First-principles data

Formula  Space group  Theory  Result
Dy₂Rh₃Si₅  C2/c  DFT-r2SCAN  Im ε_inter at ħω = 3 eV 13; Im ε_inter at ħω = 5 eV 11
Ba₂Zn₃Ga₄Al  P4̄m2  DFT-r2SCAN  Im ε_inter at ħω = 0.5 eV 51; Im ε_inter at ħω = 0.75 eV 24; Im ε_inter at ħω = 1 eV 17; Im ε_inter at ħω = 1.25 eV 17; Im ε_inter at ħω = 1.5 eV 19; Im ε_inter at ħω = 2 eV 20
YbSi₂  P6/mmm  DFT-r2SCAN  Im ε_inter at ħω = 3 eV 8.6; Im ε_inter at ħω = 5 eV 12
W₄Rh₅Cu  Pmmm  DFT-r2SCAN  Im ε_inter at ħω = 0.5 eV 75; Im ε_inter at ħω = 0.75 eV 49; Im ε_inter at ħω = 1 eV 43; Im ε_inter at ħω = 1.25 eV 44; Im ε_inter at ħω = 1.5 eV 42; Im ε_inter at ħω = 2 eV 35
CeCo₂Ge₂  I4/mmm  DFT-r2SCAN  Im ε_inter at ħω = 0.5 eV 40; Im ε_inter at ħω = 0.75 eV 37; Im ε_inter at ħω = 1 eV 30; Im ε_inter at ħω = 1.25 eV 17; Im ε_inter at ħω = 1.5 eV 17; Im ε_inter at ħω = 2 eV 13
La3Mg3Pt2Au  P-62m  DFT-r2SCAN  Im ε_inter at ħω = 0.5 eV 85; Im ε_inter at ħω = 0.75 eV 43; Im ε_inter at ħω = 1 eV 35; Im ε_inter at ħω = 1.25 eV 25; Im ε_inter at ħω = 1.5 eV 23; Im ε_inter at ħω = 2 eV 17
BiSc₅Te₄  Immm  r²SCAN+rVV10  Im ε_inter at ħω = 3 eV 7.1; Im ε_inter at ħω = 5 eV 9.0
HfCu₃  Pmmn  DFT-r2SCAN  Im ε_inter at ħω = 3 eV 14; Im ε_inter at ħω = 5 eV 9.9